First-principles data

A substitutional C impurity at the N site (site 4 of 7) in hafnium zirconium titanium nitride Hf4Zr2TiN7 (space group R3m, rhombohedral) (14.3% C doping) was studied in DFT-PBEsol, where its DOS within ~0.4 eV of E_F equals 0.305 states/eV per atom. A substitutional Pb impurity at the In site in F6InSb (space group C2/m, monoclinic) (1 out of 4) was studied in DFT-PBEsol (remark: doubtful: it relaxed to a cell whose proportions differ from the given one's by over 8%), where its substitution energy equals 1.7 eV. Within DFT-PBEsol, a neutral In-site vacancy (next to 6 In, 1 Ni and 7 Rh) in Rh-Ni-In compound Rh5NiIn6 (space group P2/m, monoclinic) (pure-element reservoirs, 24-atom supercell) is found to have an energy of formation of 2.1 eV. the Fe-Co-Ni compound FeCo3Ni8 (space group P-31m, trigonal) was studied in DFT-r2SCAN, where its K_0 equals 219 GPa. Within DFT-r2SCAN, the (110) surface of Ta-Ru-Al compound Ta4Ru3Al (space group P4/mmm, tetragonal) (6.3 Å slab) is found to have a calculated band gap of 0.0 eV. A neutral As-site vacancy (8-fold site) in As3Ca2La4N2 (space group I4/mmm, tetragonal) (cell size N_atoms = 33) was studied in DFT (LDA), where its DOS within ~0.4 eV of E_F equals 0.291 states/eV per atom. The (10-10) surface of Ti3W3Al2 (space group R32) (8.2 Å film) was studied in HSEsol, where its E_vac − E_F equals 4.1 eV. Within DFT-HSE06, the (001) surface of SrSeO4 (space group P21/c) (10.4 Å film) is found to have a calculated minimum direct band gap of 5.821 eV. Within rev-vdW-DF2, a freestanding sheet of CoIS (space group C2/m, monoclinic) (2 ML) is found to have an ionization energy of 5.1 eV. Within SevenNet-l3i5 (machine-learned potential), Ba2La2CuAgO8 (space group Amm2) is found to have a largest normal-mode wavenumber at the simulation cell's Brillouin-zone center of 583.1 cm-1 and a mixing enthalpy with respect to I4mm BaLaCuO4 and I4mm BaLaAgO4 of -14.64 meV atom⁻¹. A freestanding sheet of NbS3SeW (space group Pm, monoclinic) (2 ML) was studied in r2SCAN+D3(BJ), where its DOS within ~0.2 eV of E_F equals 0.403 states/eV per atom. Within r2SCAN+rVV10, a substitutional Sb impurity at the vanadium site in molybdenum vanadium telluride MoVTe4 (space group P-3m1, trigonal) (1 out of 6) (remark: doubtful: the moment doesn't fit the electron count, so bands are partly filled on this k-mesh) is found to have a total spin magnetic moment of the cell of 5.756 μB and a maximum local spin moment of 1.685 μB. Within r2SCAN+D3(BJ), the magnesium molybdenum fluoride MgMoF6 (space group C2/m, monoclinic) is found to have a heat of formation of -3.1 eV atom⁻¹. GeMnSe4 (space group P2/m, monoclinic) was studied in PBEsol+DMFT, where its largest local d moment surviving at long times in the paramagnet equals 3.018 μB and its highest instantaneous on-site magnetic moment of the d electrons equals 3.280 μB. the Co-Ni-Cu compound CoNiCu (space group P4/nmm, tetragonal) was studied in DFT-r2SCAN (remark: doubtful: it includes the strain energy of another functional's geometry), where its heat of formation equals 0.0 eV atom⁻¹. Within rMS-RPBEl, a substitutional W impurity at the Ti site in Hf-Ti-Ta-Pd compound HfTiTaPd (space group P4mm, tetragonal) (1 out of 8) is found to have a DOS within ~0.4 eV of E_F of 0.900 states/eV per atom. A substitutional In impurity at the Ti site in C4Hf2SiTi (space group P3m1, trigonal) (1 out of 4) was studied in DFT-r2SCAN, where its unit-cell parameter a equals 3.405 Å, its c-axis lattice parameter equals 11.19 Å, its average nearest-neighbor distance at the 4-coordinate dopant site equals 2.226 Å and its change in cell volume per atom equals 1.678 %. Within AM05, the zirconium niobium tantalum silicide ZrNbTa2Si2 (space group P4mm, tetragonal) is found to have a DOS within ~0.4 eV of E_F of 0.465 states/eV per atom. Within r2SCAN+SOC, the yttrium aluminum nitride Y3AlN (space group Cmcm, orthorhombic) is found to have a calculated band gap of 0.0 eV. Within r2SCAN-L, the hafnium zirconium nitride Hf3Zr4N7 (space group R3, rhombohedral) is found to have a DOS within ~0.4 eV of E_F of 0.336 states/eV per atom. Within rev-vdW-DF2, ordered PtS0.8Se1.2 (space group P-3m1, trigonal) is found to have a calculated E_gap (HOMO-LUMO) of 0.000 eV. Within BEEF-vdW, a thin (110)-oriented layer of Ta-W compound Ta2W (~9 Å slab cut parallel to the {611} planes of the cubic parent structure) is found to have a DOS within ~0.2 eV of E_F of 1.003 states/eV per atom. The (010) surface of titanium gallium silicide Ti2GaSi3 (space group Amm2, orthorhombic) (3.6 Å slab) was studied in PBEsol+DMFT, where its largest local d moment surviving at long times in the paramagnet equals 0.428 μB, its highest instantaneous on-site magnetic moment of the d electrons equals 1.720 μB and its quasi-particle mass in units of the bare band mass equals 1.260. The (110) surface of Pd-Cu-Zn-Al compound PdCuZnAl (space group F-43m, cubic) (10.6 Å slab) was studied in BEEF-vdW (remark: doubtful: it includes the strain energy of another functional's geometry), where its E_surf equals 1.2 J/m2. A substitutional Cu impurity at the Au site (site 1 of 3) in Ba-Au compound Ba3Au4 (space group R-3, rhombohedral) (1 out of 16) was studied in vdW-DF3-opt1 (remark: doubtful: it includes the strain energy of another functional's geometry), where its substitution energy equals 1.4 eV. The (001) surface of La-Ni-Au compound LaNiAu2 (space group Cmcm, orthorhombic) (3.7 Å slab) was studied in DFT-HSE06, where its calculated band gap equals 0.0 eV. A (100) film of LaIrAl3 (about 9 Å thick, with Ge for the outermost Al) was studied in DFT-PBEsol, where its average nearest-neighbor distance ⟨d_NN⟩ equals 2.590 Å, its vertical distance between the top and bottom atoms equals 6.667 Å and its nearest-neighbour separation between a substitutional atom and the host film equals 2.457 Å. Within DFT-r2SCAN, the (001) surface of V-W compound VW2 (space group I4/mmm, tetragonal) (4.6 Å slab) is found to have a calculated band gap of 0.0 eV. A substitutional Ir impurity at the Pt site (site 1 of 5) in W-Pt-Pd compound WPt14Pd (space group P4/mmm, tetragonal) (1 out of 28) was studied in r2SCAN-L, where its DOS within ~0.4 eV of E_F equals 1.192 states/eV per atom. antiperovskite Rb3AuO (space group Pm-3m) was studied in DFT-HSE06, where its calculated widest band gap in the vicinity of the Fermi level equals 0.986 eV and its calculated E_gap (HOMO-LUMO) equals 0.986 eV. The (100) surface of V-Co-Au compound V2Co2Au (space group P4/mbm, tetragonal) (10.2 Å slab) was studied in MACE-MPA-0 (machine-learned potential), where its E_surf equals 2.2 J/m2. Within MVS, a substitutional Cr impurity at the Ni site in barium nickelate (space group P63mc, hexagonal) (1 out of 6) is found to have a total spin magnetic moment of the cell of 1.987 μB and a maximum local spin moment of 1.696 μB.